Crystal & Space group & System & Theory & Result \\
\hline
TaWMoP$_{3}$ & P3m1 & +3% uniaxial strain parallel to [0001] & PET-MAD-S 1.6 (machine-learned potential) & strain energy per atom 13.95 meV per atom; uniaxial stress (tension positive) 10.32 GPa \\
MgPtTiO$_{4}$ & Imma & -2% uniaxial strain parallel to [001] & DFT (PBEsol) & strain energy per atom 1.499 meV per atom; uniaxial stress (tension positive) -1.843 GPa \\
Ta9Co2S6 & P-62m & -0.75% biaxial strain in the (0001) plane & SevenNet-0 (machine-learned potential) & strain energy per atom 0.470 meV per atom; average in-plane normal stress (+ tensile, − compressive) -0.528 GPa \\
Na2PdC2 & P-3m1 & -1% biaxial strain in the (0001) plane & DFT (PBEsol) & strain energy per atom 0.846 meV per atom; average in-plane normal stress (+ tensile, − compressive) -0.702 GPa \\
Na4CuPdF8 & P-1 & +2.4% biaxial strain in the (001) plane, other dimensions held & MACE-MPA-0+D3(BJ) (machine-learned potential) & strain energy per atom 4.144 meV per atom; average in-plane normal stress (+ tensile, − compressive) 1.980 GPa \\
cubic ZnTe & - & ε$_{biax}$ = +1.6% in the (001) plane, all other strains zero & PBE+D3(BJ) & strain energy per atom 3.625 meV per atom; average in-plane normal stress (+ tensile, − compressive) 1.691 GPa \\
W$_{2}$MoSi$_{4}$Ge$_{2}$ & C2 & biaxial ε$_{∥}$ = -2.4%, (001) plane & DFT (PBE) & strain energy per atom 20.24 meV per atom; average in-plane normal stress (+ tensile, − compressive) -9.903 GPa \\
Nb$_{2}$O$_{5}$ & Cmmm & -1% uniaxial strain parallel to [001] & PET-OMAD-S (machine-learned potential) & strain energy per atom 2.724 meV per atom; uniaxial stress (tension positive) -6.386 GPa \\